formula & symmetry & system & theory & result \\
\hline
Cu1 N2 V1 & R-3m & - & TM & D(E) averaged from about 0.2 eV below to about 0.2 eV above E_F 0.445 states/eV per atom; Fermi velocity averaged over the Fermi surface 2.279 10⁵ m/s \\
1T-titanium diselenide & P-3m1 & uniaxial strain ∥ [11-20]: +3.6%, transverse dimensions constant & DFT-r2SCAN & D(E) averaged from about 0.2 eV below to about 0.2 eV above E_F 0.213 states/eV per atom; Fermi velocity averaged over the Fermi surface 2.778 10⁵ m/s \\
Ag4 Ca1 P2 & Cmmm & biaxial ε_∥ = +1.6%, (001) plane & vdW-DF-C09 & D(E) averaged from about 0.2 eV below to about 0.2 eV above E_F 0.259 states/eV per atom; ΔE vs. the undeformed cell 3.611 meV atom⁻¹; mean in-plane stress (negative in compression) 1.925 GPa \\
In1 Li6 Sn1 & P-6m2 & - & optB88-vdW & D(E) averaged from about 0.2 eV below to about 0.2 eV above E_F 0.410 states/eV per atom \\